Cd4Hf3SnO12 in P-1, +3% uniaxial strain along [001], other dimensions held by hybrid DFT (HSE06) → computed smallest direct gap 3.553 eV, median energy of the optical transitions 9.401 eV
ScCuV2O7 in #5 by r2SCAN-L (remark: doubtful) → electron effective mass 1.88 m_e
V3Cr3Ge2 in #155, ε_biax = -0.8% in the (0001) plane by DFT (r2SCAN) → strain normal to the (0001) plane 0.632 %
SnTaMoS6 in #156 by DFT (LDA) → volume 19 Å³/atom
Ga2Al4Sb5As in #8 by DFT (r2SCAN) → mean distance from the Sb site to its 4 nearest neighbours 2.662 Å
4H-Ge in P63/mmc by PET-OMat-S (machine-learned potential) → shear modulus (Hill average) 41.10 GPa, Young's modulus (Hill average) 98.45 GPa, elastic constant C11 113.2 GPa, elastic constant C12 31.02 GPa, elastic constant C13 17.96 GPa, elastic constant C33 128.1 GPa [experimental value: Ge (Fd-3m): shear modulus = 54.5 GPa (isotropic aggregate from single-crystal data), Young's modulus = 131.9 GPa (298 K)]
Co5B2 in C2/c by DFT (PBEsol) → density 8.450 g/cm³, mean distance to the nearest neighbour 1.999 Å, lattice constant a 11.18 Å, lattice constant b 4.383 Å, lattice constant c 5.118 Å, β of the conventional cell 97.64 °
K2InSbI6 in R3 by DFT (r2SCAN) → computed smallest direct gap 0.925 eV